DFT results

MnInGaTe4 (I-4) was studied in r2SCAN (remark: not the ground state), where its CBM effective mass equals 0.68 m₀.
Within r2SCAN, CsRb₂Na₃Bi₂ (R3̄m) is found to have a CBM effective mass of 0.10 m₀.
Within r2SCAN, In₄Se₃S (R3m) is found to have a CBM effective mass of 0.14 m₀.
Within PBEsol, ZnGaAlSO₃ (P1) is found to have a CBM effective mass of 0.28 m₀.
Within HSEsol+SOC, SrLa₂SnO₆ (R3) is found to have a CBM effective mass of 0.49 m₀.
Ag2HgGeS4 (I-42m) was studied in v2-sregTM, where its CBM effective mass equals 0.10 m₀.
Within rMGGAC, KHBr₂ (P6₃/mmc) is found to have a CBM effective mass of 0.47 m₀.
Within PBEsol, Na₃LuF₆ (R3) is found to have a CBM effective mass of 0.57 m₀.
Cs₃RbSr₂Ca₂As₄ (Fmm2) was studied in r2SCAN+D3(BJ), where its CBM effective mass equals 0.25 m₀.
MgMoTeO₆ (P312) was studied in PBEsol+SOC (remark: doubtful), where its CBM effective mass equals 1.50 m₀.
Within TASK, LaH₂I (R3̄m) is found to have a CBM effective mass of 2.05 m₀.
KBaYWO₆ (F4̄3m) was studied in PBEsol (remark: doubtful), where its CBM effective mass equals 0.62 m₀.
GaPSSe3 (P1) was studied in AM05, where its CBM effective mass equals 0.81 m₀.
ScBiO₄ (C2/c) was studied in r2SCAN+rVV10, where its CBM effective mass equals 0.38 m₀.
ScAl5N6 (P31m) was studied in r2SCAN, where its CBM effective mass equals 1.05 m₀.
Within PBEsol, Ga₂BP₃ (I4̄m2) (lattice fixed to that of Al₂BP₃) is found to have a CBM effective mass of 0.33 m₀.
Within r2SCAN, LuTaO4 (I-4m2) (remark: doubtful) is found to have a CBM effective mass of 0.52 m₀.
Rb₄OSe (P4/mmm) was studied in r2SCAN+D4, where its CBM effective mass equals 0.36 m₀.
Within TASK, Si₇C₅ (P31m) is found to have a CBM effective mass of 0.33 m₀.
TiSi₄C₅ (I4̄m2) was studied in PBEsol (remark: doubtful), where its CBM effective mass equals 1.42 m₀.
Within r2SCAN, MgCdGe₂As₄ (I4̄) is found to have a CBM effective mass of 0.06 m₀.
Within PBEsol, Mg₂AlGaAs₂O₂ (Pc) is found to have a CBM effective mass of 0.17 m₀.
Within PBEsol, CsRbHgO₂ (I4mm) (remark: doubtful) is found to have a CBM effective mass of 0.80 m₀.
Within mTASK, In₂Al₂Sb₃As (P4̄m2) is found to have a CBM effective mass of 0.10 m₀.
CdZn₄Te₄S (I4̄) was studied in LDA, where its CBM effective mass equals 0.09 m₀.
LiAgTa₂S₆ (R3) was studied in PBEsol, where its CBM effective mass equals 0.41 m₀.
Ag2ZnSiSSe3 (Cm) was studied in BEEF-vdW, where its CBM effective mass equals 0.11 m₀.
Within r2SCAN, Rb₂TiBr₂Cl₄ (I4/mmm) (remark: doubtful) is found to have a CBM effective mass of 2.42 m₀.
CdHgZn₂Se₄ (P4̄2m) was studied in vdW-DF-cx, where its CBM effective mass equals 0.04 m₀.
CsLiSO₄ (F4̄3m) was studied in PBEsol, where its CBM effective mass equals 0.57 m₀.
Within r2SCAN+rVV10, Ba₃Bi₂Se₆ (R3̄m) is found to have a CBM effective mass of 0.35 m₀.
InSbS₃ (Pmn2₁) was studied in LDA, where its CBM effective mass equals 0.45 m₀.